| crystal | symmetry | method | result |
|---|---|---|---|
| tetragonal Ni4Pt15Cu | P4/mmm, No. 123 | r²SCAN | average partial charge on nickel by Bader partitioning 0.56 e; average partial charge on platinum by Bader partitioning -0.18 e; average partial charge on copper by Bader partitioning 0.50 e |
| orthorhombic SrRu2Al10 | Cmcm, No. 63 | r²SCAN | average partial charge on strontium by Bader partitioning 1.23 e; average partial charge on ruthenium by Bader partitioning -4.80 e; average partial charge on aluminum by Bader partitioning 0.84 e |
| monoclinic V2Pd8Zn | C2/m, No. 12 | r²SCAN | average partial charge on vanadium by Bader partitioning 1.22 e; average partial charge on palladium by Bader partitioning -0.37 e; average partial charge on zinc by Bader partitioning 0.53 e |
| tetragonal BaCaZr2O6 | P4/mmm, No. 123 | r²SCAN | average partial charge on barium by Bader partitioning 1.57 e; average partial charge on calcium by Bader partitioning 1.67 e; average partial charge on zirconium by Bader partitioning 2.65 e; average partial charge on oxygen by Bader partitioning -1.42 e |
| monoclinic Sr2GaGeP | P21/m, No. 11 | r²SCAN+rVV10 | average partial charge on strontium by Bader partitioning 1.42 e; average partial charge on gallium by Bader partitioning 0.06 e; average partial charge on germanium by Bader partitioning -1.26 e; average partial charge on phosphorus by Bader partitioning -1.63 e |
| Ba4Sb6O19 | I23 | r²SCAN | average partial charge on barium by Bader partitioning 1.63 e; average partial charge on antimony by Bader partitioning 3.07 e; average partial charge on oxygen by Bader partitioning -1.31 e |
| CuSn | Pnma | r²SCAN | average partial charge on copper by Bader partitioning -0.23 e; average partial charge on tin by Bader partitioning 0.23 e |
| Ho2Al | Pnma | r²SCAN | average partial charge on holmium by Bader partitioning 1.01 e; average partial charge on aluminum by Bader partitioning -2.02 e |
| monoclinic Ca2CuRhO6 | P21/c, No. 14 | r²SCAN | average partial charge on calcium by Bader partitioning 1.61 e; average partial charge on copper by Bader partitioning 1.39 e; average partial charge on rhodium by Bader partitioning 1.82 e; average partial charge on oxygen by Bader partitioning -1.07 e |
| orthorhombic YZn2In | Pmma, No. 51 | r²SCAN | average partial charge on yttrium by Bader partitioning 1.53 e; average partial charge on zinc by Bader partitioning -0.37 e; average partial charge on indium by Bader partitioning -0.78 e |
| monoclinic Tl3BiI4Br2 | C2, No. 5 | r²SCAN+rVV10 | average partial charge on thallium by Bader partitioning 0.62 e; average partial charge on bismuth by Bader partitioning 1.30 e; average partial charge on iodine by Bader partitioning -0.49 e; average partial charge on bromine by Bader partitioning -0.60 e |
| orthorhombic AgCrF7 | Pnma, No. 62 | r²SCAN | average partial charge on silver by Bader partitioning 1.35 e; average partial charge on chromium by Bader partitioning 2.48 e; average partial charge on fluorine by Bader partitioning -0.55 e |
| tetragonal TiZnSb | P4/nmm, No. 129 | r²SCAN | average partial charge on titanium by Bader partitioning 1.01 e; average partial charge on zinc by Bader partitioning -0.08 e; average partial charge on antimony by Bader partitioning -0.93 e |
| triclinic HgAsP | P1, No. 1 | r²SCAN | average partial charge on mercury by Bader partitioning 0.10 e; average partial charge on arsenic by Bader partitioning 0.07 e; average partial charge on phosphorus by Bader partitioning -0.17 e |
| cubic Ti2FeNi | Fm-3m, No. 225 | r²SCAN | average partial charge on titanium by Bader partitioning 1.29 e; average partial charge on iron by Bader partitioning -1.23 e; average partial charge on nickel by Bader partitioning -1.35 e |
| orthorhombic Ni5Pt6Sn | Immm, No. 71 | r²SCAN | average partial charge on nickel by Bader partitioning 0.40 e; average partial charge on platinum by Bader partitioning -0.52 e; average partial charge on tin by Bader partitioning 1.09 e |